DFT results

formula	symmetry	method	result
LiN₄NaTa₂	R-3m	DD-r2SCANH with spin-orbit coupling	theoretical bandgap energy 2.26 eV
C₄Sc₃W	I4/mmm	r2SCAN meta-GGA	net spin moment 0.00 μ_B/atom